Calculated properties

Crystal & Space group & Case & lab value & Theory & Remark & Result \\
\hline
cobalt(II) fluorosulfate (CoS$_{2}$O$_{6}$F$_{2}$) & P-3 & 2D form, 1 layer & - & r2SCAN+rVV10 & - & formation energy -1.6 eV per atom \\
NbW$_{3}$S$_{6}$Se$_{2}$ & P-6m2 & V$_{Se}^{×}$, 36-atom cell, from the pure elements & - & SevenNet-l3i5 (machine-learned potential) & doubtful: it includes the strain energy of another functional's geometry & formation energy 1.0 eV \\
(111)-oriented Cr$_{2}$Pt$_{6}$B surface & Fm-3m & 18.4 Å film & - & r²SCAN & - & work function 5.5 eV \\
barium zinc oxysulfide (BaZnOS) & Pca2$_{1}$ & - & BaZnOS (orthorhombic): band gap 3.9 eV & HSE & - & calculated widest gap near the Fermi level 3.059 eV; calculated gap between filled and empty levels 3.059 eV \\
MgYSc$_{4}$Se$_{8}$ & R3m & S$_{Se}$ (next to 1 Mg and 3 Sc), 1 in 16 & - & MS-B86bl & - & density of states within about 0.4 eV of the Fermi level 0.502 states/eV per atom \\
La$_{3}$Ni$_{3}$Ge$_{2}$ & Cmcm & - & - & HISS & - & density of states within about 0.4 eV of the Fermi level 0.480 states/eV per atom \\
TaNiSi & P-62m & - & - & TPSS & - & density of states within about 0.4 eV of the Fermi level 0.663 states/eV per atom \\
SrAg$_{5}$In & - & thin (100)-oriented layer, about 7 Å thick, with Au for the outermost Ag & - & HSE & - & work function 4.2 eV \\
La$_{2}$AsSe & I4$_{1}$/amd & Sb$_{As}$, 1 in 8 & - & r²SCAN & - & density of states within about 0.4 eV of the Fermi level 0.421 states/eV per atom \\
(10-10)-oriented Ca$_{2}$Mg$_{6}$Y surface & P6/mmm & 7.9 Å film & - & HSE & - & calculated band gap 0.0 eV \\
Ag$_{3}$Pd$_{2}$Sn & C2 & - & - & GGA-PBEsol & - & density of states within about 0.4 eV of the Fermi level 0.360 states/eV per atom; shear modulus (Hill average) 37.24 GPa; Young's modulus (Hill average) 102.4 GPa; highest zone-centre vibration of the computed cell 195.8 cm⁻¹; energy of mixing from Pd5Sn and Ag5Sn in the R32 structure -12.37 meV/atom; Poisson's ratio (Hill average) 0.375 \\
(101)-oriented Mg$_{2}$TiAu$_{3}$ surface & P4/mmm & 6.0 Å film & - & PBEsol+DMFT & - & calculated band gap 0.0 eV \\
HfSi2O6 & C2/c & - & - & DFT-LDA & - & calculated widest gap near the Fermi level 5.463 eV; calculated gap between filled and empty levels 5.463 eV \\
NbMo2Se6 & - & sheet & - & HSE06+SOC & - & electron affinity 5.2 eV \\
PdAl$_{2}$ & Fm-3m & Pb$_{Al}$, 12.5% Pb & - & HSE & doubtful & density of states within about 0.4 eV of the Fermi level 0.336 states/eV per atom \\
Sn$_{2}$Ge$_{3}$ & Cm & - & - & r²SCAN & - & lattice constant a 7.404 Å; lattice constant b 4.275 Å; lattice constant c 17.63 Å \\
BaSr$_{5}$In$_{2}$Ga$_{2}$Sn$_{4}$ & C2 & - & - & r²SCAN & - & formation energy -0.7 eV per atom \\
Be$_{2}$ZnHgS$_{4}$ & Pm & - & - & HSE & - & calculated band gap 2.6 eV \\
ZrSn$_{4}$S$_{7}$Se$_{3}$ & P3m1 & S$_{i}^{×}$, 45-atom cell, from the pure elements & - & r²SCAN & doubtful: it includes the strain energy of another functional's geometry & formation energy 1.3 eV \\
YIrGa & Pnma & (001) surface, 15.4 Å film & - & GGA-PBEsol & - & work function 3.0 eV \\
HgAlGaSe$_{2}$Te$_{2}$ & C2 & - & - & GGA-PBEsol & - & volume 29 Å³ per atom \\
W$_{3}$P$_{2}$N & P-62c & - & - & GGA-PBEsol & - & formation energy -0.2 eV per atom \\
(010)-oriented Zr$_{2}$Ru$_{3}$PdSi$_{3}$ surface & Amm2 & 16.3 Å film & - & HSE12s & - & calculated band gap 0.0 eV \\
Mo$_{2}$S$_{3}$Te & P2/m & 2D form, 3 layers & - & rVV10 & - & calculated band gap 0.5 eV \\
(100)-oriented NaSr$_{3}$Sb$_{2}$H surface & Immm & 9.4 Å film & - & HSE & - & calculated band gap 0.6 eV \\
PtSe2 & R-3m & sheet, 2 layers & - & HSE06+D3 & - & mean distance to the nearest neighbour 2.493 Å; height between the outermost atoms 8.453 Å; mean spacing of the layers 5.836 Å \\
Ti$_{5}$C$_{3}$P$_{2}$ & R-3m & V$_{Ti}^{×}$ (site 2 of 3), 40-atom cell & - & HSE & - & density of states within about 0.4 eV of the Fermi level 0.308 states/eV per atom \\
Rb$_{2}$MgSnTe$_{4}$ & I-42m & - & - & HSE & - & calculated band gap 1.9 eV \\
MgRh2 & P63/mmc & (10-10) surface, 4.4 Å film & - & r2SCAN+rVV10 & - & density of states within about 0.2 eV of the Fermi level 0.889 states/eV per atom \\
TiNb2Cu & P4mm & (110) surface, 4.6 Å film & - & BEEF-vdW & - & density of states within about 0.2 eV of the Fermi level 1.098 states/eV per atom \\
LaAu$_{5}$Ga$_{2}$Sn & P4/mmm & - & - & GGA-PBEsol & - & density of states within about 0.4 eV of the Fermi level 0.394 states/eV per atom \\
CuPt-type PdAg & - & In$_{Pd}$, 1 in 16 & - & rev-vdW-DF2 & doubtful & density of states within about 0.4 eV of the Fermi level 0.475 states/eV per atom \\